{"formula": "(10-10) CoPtCu4 surface", "sg": "P-3m1, trigonal", "case": "4.5 Å slab", "xc": "PET-OMat-S (machine-learned potential)", "specific surface energy [J m-2]": 1.69}
{"formula": "W3AgRh8", "sg": "P1, triclinic", "case": "distant dopant pair", "xc": "HISS", "remark": "doubtful: the average over energy may be far from the value at the Fermi level itself, and can even change the other way", "D(E) averaged from about 0.4 eV below to about 0.4 eV above E_F [states/eV per atom]": 0.419}
{"formula": "InGeTe", "sg": "R-3m, rhombohedral", "xc": "rVV10", "polycrystalline shear modulus in the Voigt-Reuss-Hill approximation [GPa]": 15.95, "E_Hill [GPa]": 40.39, "elastic tensor component C11 [GPa]": 61.15, "elastic tensor component C12 [GPa]": 19.42, "elastic tensor component C13 [GPa]": 13.53, "elastic tensor component C33 [GPa]": 47.25}
{"formula": "CaLa2Pd", "sg": "Pnma, orthorhombic", "xc": "PBEsol", "lowest zone-centre optic mode frequency (negative when imaginary) [cm^-1]": 33.37}